Simulation summary

KAu2As (space group Cmcm) / DFT-PBEsol / formation energy -0.2 eV per atom